Simulation summary

We ran LDA on Pt3Ti3GeSi2 (space group Imm2, #44) (remark: doubtful) and found that its electron effective mass is 0.53 m₀.
When AgLa2LiO2S2 (space group P-4m2, #115) is calculated with HSE06, the electron effective mass is 0.38 m₀.
We ran AK13 on C18H24N2O4 (space group P-1) (remark: doubtful) and found that its electron effective mass is 5.35 m₀.
When SnZrHfS3Se3 (space group Cm, #8) is calculated with r2SCAN+D3(BJ), the electron effective mass is 0.58 m₀.
When SnPbS2 (space group Amm2, #38) (+2% isotropic strain within the (001) plane) is calculated with optB88-vdW (remark: doubtful: the k-points may have missed a band edge, or a crossing of bands), the electron effective mass is 0.22 m₀.
We ran PBEsol on YLiCs2I6 (space group Fm-3m, #225) (uniaxially strained by +2% along [110]) and found that its electron effective mass is 0.84 m₀.
We ran r²SCAN on ordered IrBiTe0.25S0.75 (space group R3, #146) and found that its electron effective mass is 0.44 m₀.
When Pb4SnS2Te3 (space group I4mm, #107) is calculated with r²SCAN (remark: doubtful: the gap is so narrow that the bands may be inverted), the electron effective mass is 0.31 m₀.
We ran HSE06+D3 on C4H5Cl3O3 (space group P-1) (at 6 GPa) and found that its electron effective mass is 2.13 m₀.
When Na2CsAsO4 (space group I-42m, #121) is calculated with TASK, the electron effective mass is 0.61 m₀.
We ran HSE06+D3(BJ) on C20H17N3O3 (space group P1, #1) (under 0.5 GPa pressure) (remark: doubtful) and found that its electron effective mass is 4.11 m₀.
We ran HSE06 on Rb3SbO4 (space group Imm2, #44) and found that its electron effective mass is 0.46 m₀.